At the HSE level, NiAu2ScO6 (space group C2/c, #15) shows a sizes of the largest moments within atomic spheres (Ni) of 1.58 μB and a sizes of the largest moments within atomic spheres (O) of 0.26 μB.

According to HSE, Ca2FeO3Br (space group P4/nmm, #129) has a sizes of the largest moments within atomic spheres (Fe) of 3.81 μB and a sizes of the largest moments within atomic spheres (O) of 0.18 μB.

According to HSE, CaPdF5 (space group Immm) has a sizes of the largest moments within atomic spheres (Pd) of 0.55 μB.

At the HSE level, Cu10MgO2(PO4)6 (space group P-1, #2) shows a sizes of the largest moments within atomic spheres (Cu) of 0.77 μB.